Calculated properties

Task: estimate the r²SCAN result for the (001) surface of HfPd4Au4 in I4/mmm (3.9 Å film) (remark: doubtful).
Answer: near-Fermi-level density of states (DOS, window half-width ≈ 0.2 eV) 0.269 states/eV per atom